hcp Rh [P63/mmc] / DFT-r2SCAN / 11 component of the elastic stiffness tensor in Voigt notation 466 GPa / 12 component of the elastic stiffness tensor in Voigt notation 177 GPa / 13 component of the elastic stiffness tensor in Voigt notation 193 GPa / 33 component of the elastic stiffness tensor in Voigt notation 474 GPa / 44 component of the elastic stiffness tensor in Voigt notation 76.6 GPa
Co3FeS8 [R-3] / DFT-r2SCAN / 11 component of the elastic stiffness tensor in Voigt notation 231 GPa / 12 component of the elastic stiffness tensor in Voigt notation 69.5 GPa / 13 component of the elastic stiffness tensor in Voigt notation 71.9 GPa / 33 component of the elastic stiffness tensor in Voigt notation 225 GPa / 44 component of the elastic stiffness tensor in Voigt notation 83.3 GPa / 14 component of the elastic stiffness tensor in Voigt notation -2.3 GPa